When the reaction Sn* + 4 F* + 2 Sn(acac)2(g) → Sn vacancy + SnF2(acac)2(g) + 2 SnF(acac)(g) at a top Sn atom (originally bonded to 5 O and 1 F) on rutile SnO2(110) fluorinated to a coverage of 9.3 F atoms/nm² (1.29 nm² cell) is calculated with HSE06-D3(BJ)//r2SCAN+rVV10 (remark: r2SCAN+rVV10 missed its lab check on which materials etch; sensitive to the slab's thickness), the overall reaction energy per atom removed is 4.35 eV. We ran rev-vdW-DF2//r2SCAN+rVV10 on the reaction Al* + 3 F* + HCl(g) → Al vacancy + AlF2Cl(g) + HF(g) at a top Al atom (originally bonded to 5 F) on α-AlF3(01-12) at its fivefold site (1.92 nm² cell) (remark: r2SCAN+rVV10 missed its lab check on which materials etch) and found that its overall reaction energy per atom removed is 4.99 eV. We ran rev-vdW-DF2//r2SCAN+rVV10 on the etch reaction CuCl2(s) + NMe3(g) → CuCl2(NMe3)(g) of CuCl2 bulk phase (space group C2/m) (remark: only r2SCAN+rVV10 has a lab check's verdict) and found that its overall reaction energy per atom removed is 0.31 eV. We ran rev-vdW-DF2//r2SCAN+rVV10 on the reaction Zr* + 4 F* + 3 C2H6(g) → Zr vacancy + ZrF(C2H5)3(g) + 3 HF(g) at a top Zr atom (originally bonded to already come out onto the surface, 6.4 Å from its site, and has 6 F) on ZrO2(-111) (monoclinic, fluorinated surface, 18.0 F/nm²) (in a rebuilt form of the surface, 1.33 nm² cell) (remark: r2SCAN+rVV10 missed its lab check on which materials etch; the surface has many rebuilt forms, and lower ones may exist; the surface is metastable, as it has a lower form) and found that its overall reaction energy per atom removed is 9.47 eV. We ran ωB97M-V//r2SCAN+rVV10 on the reaction Li* + F* + 2 pyridine(g) → Li vacancy + LiF(py)2(g) (py = pyridine) at a top Li atom (originally bonded to 5 F) on LiF(100) (1.18 nm² cell) (remark: not checked against measurements) and found that its overall reaction energy per atom removed is 2.33 eV. We ran HSE06-D3(BJ)//r2SCAN+rVV10 on the etch reaction ZnCl2(s) + 2 PMe3(g) → ZnCl2(PMe3)2(g) of bulk ZnCl2 (space group Pna21) (remark: only r2SCAN+rVV10 has a lab check's verdict) and found that its overall reaction energy per atom removed is -0.57 eV. We ran r2SCAN+rVV10 on the reaction Hf* + 4 F* + SiI4(g) → Hf vacancy + HfF3I(g) + SiFI3(g) at a top Hf atom (originally bonded to 6 F) on HfF4(100) (1.52 nm² cell) (remark: this method missed its lab check on which materials etch) and found that its overall reaction energy per atom removed is 3.39 eV. We ran rev-vdW-DF2//r2SCAN+rVV10 on the etch reaction CoCl2(s) + 2 PEt3(g) → CoCl2(PEt3)2(g) of bulk CoCl2 (space group R-3m) (remark: only r2SCAN+rVV10 has a lab check's verdict; another spin state is close in energy) and found that its overall reaction energy per atom removed is -1.15 eV. When the reaction Hf* + 4 F* + 4 HCl(g) → Hf vacancy + HfCl4(g) + 4 HF(g) at a top Hf atom (originally bonded to 6 F) on HfF4(100) (1.52 nm² cell) is calculated with RPBE//r2SCAN+rVV10 (remark: r2SCAN+rVV10 missed its lab check on which materials etch), the overall reaction energy per atom removed is 1.70 eV. We ran rev-vdW-DF2//r2SCAN+rVV10 on the reaction Hf* + 4 F* + HCOOH(g) → Hf vacancy + HfF3(HCOO)(g) + HF(g) at a top Hf atom (originally bonded to 5 F and 1 O) on amorphous HfO2 surface with an F coverage of 6.7 nm⁻² (1.19 nm² cell) (remark: r2SCAN+rVV10 missed its lab check on which materials etch; one patch of a glass that a learned potential made; the surface is metastable, as it has a lower form) and found that its overall reaction energy per atom removed is 3.66 eV. When the etch reaction MgCl2(s) + en(g) → MgCl2(en)(g) (en = ethylenediamine) of MgCl2 bulk phase (space group R-3m) is calculated with rev-vdW-DF2//r2SCAN+rVV10 (remark: only r2SCAN+rVV10 has a lab check's verdict), the overall reaction energy per atom removed is 0.30 eV. When the etch reaction NiCl2(s) + 2 CH4(g) → Ni(CH3)2(g) + 2 HCl(g) of bulk NiCl2 (space group R-3m) is calculated with rev-vdW-DF2//r2SCAN+rVV10 (remark: only r2SCAN+rVV10 has a lab check's verdict; another spin state is close in energy), the overall reaction energy per atom removed is 4.94 eV. We ran rev-vdW-DF2//r2SCAN+rVV10 on the reaction Ga* + 3 F* + 2 HCl(g) → Ga vacancy + GaFCl2(g) + 2 HF(g) at a top Ga atom (originally bonded to 5 F) on fivefold site of GaF3(01-12) (2.01 nm² cell) (remark: r2SCAN+rVV10 missed its lab check on which materials etch) and found that its overall reaction energy per atom removed is 2.96 eV. When the reaction Al* + 3 F* + Al(CH3)3(g) → Al vacancy + AlF2(CH3)(g) + AlF(CH3)2(g) at a top Al atom (originally bonded to 3 O and 3 F) on fluorinated α-Al2O3(0001), with 15.3 F per nm² (1.37 nm² cell) is calculated with RPBE//r2SCAN+rVV10 (remark: r2SCAN+rVV10 missed its lab check on which materials etch), the overall reaction energy per atom removed is 2.02 eV. When the reaction La* + 3 Hacac(g) → La vacancy holding 3 H + La(acac)3(g) at a top La atom (originally bonded to 6 O) on adsorbate-free hexagonal La2O3(0001) surface (1.20 nm² cell) is calculated with HSE06-D3(BJ)//r2SCAN+rVV10 (remark: r2SCAN+rVV10 missed its lab check on which materials etch), the overall reaction energy per atom removed is -1.73 eV. We ran rev-vdW-DF2//r2SCAN+rVV10 on the reaction Hf* + 4 F* + 4 Hhfac(g) → Hf vacancy + Hf(hfac)4(g) + 4 HF(g) at a top Hf atom (originally bonded to 6 F) on amorphous HfOF2 (1.39 nm² cell) (remark: r2SCAN+rVV10 missed its lab check on which materials etch; one site of one small amorphous model) and found that its overall reaction energy per atom removed is 1.96 eV.